| compound | symmetry | case | functional | remark | result |
|---|---|---|---|---|---|
| CoRhNi2Cu3 | P21/m | - | PBEsol+DMFT | - | largest local d moment surviving at long times in the paramagnet 1.019 Bohr magnetons; largest instantaneous d-shell magnetic moment 1.685 Bohr magnetons; quasiparticle mass renormalisation 2.141 |
| VFe4Ga3 | I4/mmm, no. 139 | - | PBEsol+DMFT | - | largest local d moment surviving at long times in the paramagnet 0.441 Bohr magnetons; largest instantaneous d-shell magnetic moment 1.754 Bohr magnetons |
| CaCr2O6 | C2/m, no. 12 | yttrium incorporated on the calcium sublattice, 1 in 4 | PBEsol+DMFT | - | largest local d moment surviving at long times in the paramagnet 1.666 Bohr magnetons; largest instantaneous d-shell magnetic moment 2.186 Bohr magnetons |
| MgPtPd4 | Cmmm, no. 65 | - | PBEsol+DMFT | - | largest local d moment surviving at long times in the paramagnet 0.059 Bohr magnetons; largest instantaneous d-shell magnetic moment 0.652 Bohr magnetons; quasiparticle mass renormalisation 1.073 |
| TiTaW2 | F-43m | (110) surface, 4.5 Å film | PBEsol+DMFT | - | largest local d moment surviving at long times in the paramagnet 0.243 Bohr magnetons; largest instantaneous d-shell magnetic moment 1.618 Bohr magnetons; quasiparticle mass renormalisation 1.083 |
| HfTa5Mn6(010) slab | Cmmm, no. 65 | 19.4 Å film | PBEsol+DMFT | - | largest local d moment surviving at long times in the paramagnet 1.085 Bohr magnetons; largest instantaneous d-shell magnetic moment 2.244 Bohr magnetons; quasiparticle mass renormalisation 1.710 |
| Ba2MgRuO6 | Fm-3m, no. 225 | - | PBEsol+DMFT | not the ground state | largest local d moment surviving at long times in the paramagnet 1.299 Bohr magnetons; largest instantaneous d-shell magnetic moment 2.036 Bohr magnetons |
| ZrPtPd4 | F-43m | - | PBEsol+DMFT | - | largest local d moment surviving at long times in the paramagnet 0.044 Bohr magnetons; largest instantaneous d-shell magnetic moment 0.743 Bohr magnetons; quasiparticle mass renormalisation 1.058 |
| LTO lanthanum cuprate | - | strontium incorporated on the lanthanum sublattice, 1 in 8 | PBEsol+DMFT | - | largest local d moment surviving at long times in the paramagnet 0.383 Bohr magnetons; largest instantaneous d-shell magnetic moment 0.895 Bohr magnetons |
| AgInTe2 | I-42d | Mo substituting for Ag, 25% Mo | PBEsol+DMFT | - | largest local d moment surviving at long times in the paramagnet 0.852 Bohr magnetons; largest instantaneous d-shell magnetic moment 1.968 Bohr magnetons |
| H4Mn2P2SO9 | P1, no. 1 | far pair | PBEsol+DMFT | not the ground state | largest local d moment surviving at long times in the paramagnet 4.007 Bohr magnetons; largest instantaneous d-shell magnetic moment 4.089 Bohr magnetons |
| CrCoPt2 | P4/mmm | - | PBEsol+DMFT | - | largest local d moment surviving at long times in the paramagnet 3.276 Bohr magnetons; largest instantaneous d-shell magnetic moment 3.596 Bohr magnetons |
| Mn2Ga2Si | - | (0001) slab, about 10 Å thick (on the ordered crystal's own axes) | PBEsol+DMFT | - | largest local d moment surviving at long times in the paramagnet 2.748 Bohr magnetons; largest instantaneous d-shell magnetic moment 3.087 Bohr magnetons |
| Pb2FeTaO6 | I4/m | (100) surface, 11.2 Å film | PBEsol+DMFT | not the ground state | largest local d moment surviving at long times in the paramagnet 4.684 Bohr magnetons; largest instantaneous d-shell magnetic moment 4.715 Bohr magnetons |
| NbSn2 | I4/mcm, no. 140 | - | PBEsol+DMFT | - | largest local d moment surviving at long times in the paramagnet 0.153 Bohr magnetons; largest instantaneous d-shell magnetic moment 1.748 Bohr magnetons; quasiparticle mass renormalisation 1.101 |
| Mn2FeSi | I4/mmm, no. 139 | neutral manganese monovacancy (next to 4 Fe and 4 Mn), 32-atom cell | PBEsol+DMFT | - | largest local d moment surviving at long times in the paramagnet 3.238 Bohr magnetons; largest instantaneous d-shell magnetic moment 3.465 Bohr magnetons |
| Mn2Co4Ga2C | - | (101) slab, about 8 Å thick (on the ordered crystal's own axes), with Rh for the outermost Co | PBEsol+DMFT | - | largest local d moment surviving at long times in the paramagnet 3.495 Bohr magnetons; largest instantaneous d-shell magnetic moment 3.669 Bohr magnetons |
| FeCo3Al2 | P4/mmm, no. 123 | - | PBEsol+DMFT | - | largest local d moment surviving at long times in the paramagnet 2.552 Bohr magnetons; largest instantaneous d-shell magnetic moment 2.768 Bohr magnetons |
| BaNb5O8 | P4/m, no. 83 | - | PBEsol+DMFT | - | largest local d moment surviving at long times in the paramagnet 0.056 Bohr magnetons; largest instantaneous d-shell magnetic moment 1.541 Bohr magnetons |
| orthorhombic CaZrO3 | Pnma | Ti substituting for Ca, 1 in 8 | PBEsol+DMFT | - | largest local d moment surviving at long times in the paramagnet 1.905 Bohr magnetons; largest instantaneous d-shell magnetic moment 2.025 Bohr magnetons |
| TlSe-type In0.5Ga0.5Te | - | cobalt incorporated on the gallium sublattice, 1 in 8 | PBEsol+DMFT | - | largest local d moment surviving at long times in the paramagnet 2.839 Bohr magnetons; largest instantaneous d-shell magnetic moment 2.893 Bohr magnetons |
| Fe13Ge3 | Pm-3m | - | PBEsol+DMFT | - | largest local d moment surviving at long times in the paramagnet 2.307 Bohr magnetons; largest instantaneous d-shell magnetic moment 2.570 Bohr magnetons |
| CoPt2Cu(100) slab | I4/mmm, no. 139 | 7.6 Å film | PBEsol+DMFT | - | largest local d moment surviving at long times in the paramagnet 1.900 Bohr magnetons; largest instantaneous d-shell magnetic moment 2.021 Bohr magnetons |
| CuSO4 (copper sulfate) | P-42c, no. 112 | (101) facet, 3.9 Å film | PBEsol+DMFT | - | largest local d moment surviving at long times in the paramagnet 0.963 Bohr magnetons; largest instantaneous d-shell magnetic moment 0.988 Bohr magnetons |
| Mn2Zn5 | - | (001) slab, about 10 Å thick ({11-23} on the underlying hexagonal axes) | PBEsol+DMFT | not the ground state | largest local d moment surviving at long times in the paramagnet 3.564 Bohr magnetons; largest instantaneous d-shell magnetic moment 3.660 Bohr magnetons |
| VPd3 | Pm-3m | Bi substituting for Pd, 1 in 24 | PBEsol+DMFT | - | largest local d moment surviving at long times in the paramagnet 2.106 Bohr magnetons; largest instantaneous d-shell magnetic moment 2.644 Bohr magnetons |
| MnRh3Al4 | P4/mmm, no. 123 | - | PBEsol+DMFT | - | largest local d moment surviving at long times in the paramagnet 1.894 Bohr magnetons; largest instantaneous d-shell magnetic moment 2.535 Bohr magnetons; quasiparticle mass renormalisation 3.471 |
| TiCo3(100) slab | I4/mmm, no. 139 | 5.3 Å film | PBEsol+DMFT | - | largest local d moment surviving at long times in the paramagnet 1.175 Bohr magnetons; largest instantaneous d-shell magnetic moment 1.711 Bohr magnetons; quasiparticle mass renormalisation 2.398 |
| Heusler MnCo2Si | Fm-3m | Li substituting for Co, 1 in 16 | PBEsol+DMFT | - | largest local d moment surviving at long times in the paramagnet 3.308 Bohr magnetons; largest instantaneous d-shell magnetic moment 3.502 Bohr magnetons |
| ScMnRh2 | Fm-3m | (110) surface, 4.4 Å film | PBEsol+DMFT | - | largest local d moment surviving at long times in the paramagnet 3.822 Bohr magnetons; largest instantaneous d-shell magnetic moment 3.943 Bohr magnetons |
| ZrNbSb(100) slab | Pnma, no. 62 | 11.0 Å film | PBEsol+DMFT | - | largest local d moment surviving at long times in the paramagnet 0.491 Bohr magnetons; largest instantaneous d-shell magnetic moment 1.913 Bohr magnetons; quasiparticle mass renormalisation 1.135 |
| Fe5SbAs3 | Imm2, no. 44 | - | PBEsol+DMFT | - | largest local d moment surviving at long times in the paramagnet 1.962 Bohr magnetons; largest instantaneous d-shell magnetic moment 2.417 Bohr magnetons |